crystal & space group & theory & shifted branch-point energy relative to the valence band maximum [eV] \\
\hline
Ca₅Ga₂As₆ (calcium gallium arsenide) & Pbam & derived from HSE06 and from an estimate of the branch point (r2SCAN) & 0.166 \\